Crystal & Space group & System & Functional & Result \\
\hline
tetragonal LiTa₄C₄ & I4/m & - & GGA-PBEsol & volume 12.1 Å³/atom \\
tetragonal Al₂GeS & I4̄2d & - & r2SCAN's bands fitted to HSE06's (with spin-orbit coupling) & band gap of the bands used, in HSE06 with spin-orbit coupling 1.75 eV \\
triclinic MgSn₂O₅ & P1̄ & wavelength: 266, thickness: 1000, diameter: 30, bias: 2, gap: HSE06, bands: semilocal & HSE06, with r2SCAN's spin-orbit correction & computed band gap in the photodiode 3.80 eV \\
orthorhombic Sr₂LaGeN (100) surface & Pnma & - & r²SCAN & surface energy 0.70 J/m2 \\